Calculated properties

LuInS2 [R-3m] was studied in DFT (r2SCAN), where its electron effective mass equals 0.84 mₑ.
ordered GaI0.5Br0.5 [Amm2] was studied in r2SCAN+D4, where its electron effective mass equals 0.30 mₑ.
aluminum antimonate (AlSbO4) [P2/c] was studied in DFT (r2SCAN), where its electron effective mass equals 0.34 mₑ.
MgSc2Te2Br4 [C2/m] was studied in r2SCAN+rVV10, where its electron effective mass equals 0.78 mₑ.
silver copper sulfide (AgCuS) [Cmcm] was studied in DFT (r2SCAN), where its electron effective mass equals 0.67 mₑ.
Within DFT (r2SCAN), cadmium orthosilicate (Cd2SiO4) [I-4] is found to have an electron effective mass of 0.39 mₑ.
NaSrAs [Pnma] was studied in DFT (r2SCAN), where its electron effective mass equals 0.44 mₑ.
Zn3Se2Br2 [Pmc2_1] was studied in DFT (r2SCAN), where its electron effective mass equals 0.22 mₑ.
CuAlSi2As4 [I-4] was studied in DFT (r2SCAN), where its electron effective mass equals 0.37 mₑ.
SbSeCl [Pnma] was studied in DFT (r2SCAN), where its electron effective mass equals 0.41 mₑ.
PbAlI5 [P4/n] was studied in r2SCAN+rVV10, where its electron effective mass equals 0.27 mₑ.
Tl2BaSe2 [P-3m1] was studied in r2SCAN+rVV10, where its electron effective mass equals 0.67 mₑ.
LiLuO2 [I4_1/amd] was studied in DFT (r2SCAN), where its electron effective mass equals 0.45 mₑ.
Within DFT (r2SCAN), Ra2LuSbO6 [Fm-3m] is found to have an electron effective mass of 0.34 mₑ.
CaGaSnN3 [R3m] was studied in DFT (r2SCAN), where its electron effective mass equals 0.20 mₑ.
Within r2SCAN+D4, WMo2Se4S2 [P3m1] is found to have an electron effective mass of 0.43 mₑ.
Within r2SCAN+rVV10, LiLaSiS4 [Ama2] is found to have an electron effective mass of 1.12 mₑ.
Ge5Te4Se [R3m] was studied in r2SCAN+D4, where its electron effective mass equals 0.20 mₑ.
Within r2SCAN+rVV10, BaPbSe2 [R-3m] is found to have an electron effective mass of 0.28 mₑ.
Within DFT (r2SCAN), Rb2InCrBr6 [P-1] is found to have an electron effective mass of 3.59 mₑ.
Within r2SCAN+rVV10, BaPb4Se5 [I4/mmm] is found to have an electron effective mass of 0.27 mₑ.
NaNbSe2 [P6_3/mmc] was studied in DFT (r2SCAN), where its electron effective mass equals 0.58 mₑ.
Rb2Cu2ZrS4 [C2/m] was studied in DFT (r2SCAN), where its electron effective mass equals 0.62 mₑ.
B3AsP2 [R3m] was studied in DFT (r2SCAN), where its electron effective mass equals 0.35 mₑ.